Simulation summary

Q: What does DFT (PBEsol) give for the band of the Hf-O stretch of OH bonded to Hf (mixed with the bend of OH bonded to Hf; the 3rd highest in wavenumber of 3 such; 2 modes per cell) at the reacting site before the step Hf-O-H* + SiH(NMe2)3 → Hf-O-SiH(NMe2)2* + HNMe2 (earlier: HfCl4 binds at O-H and loses Cl as HCl, then H2O replaces the grafted group's Cl with OH, releasing HCl (three times)) on α-cristobalite SiO2(101) with 4.9 single silanols per nm² (1.6 nm² cell) (remark: not checked against measurements)?
A: The out-of-plane IR intensity per cell is 2.5 km/mol.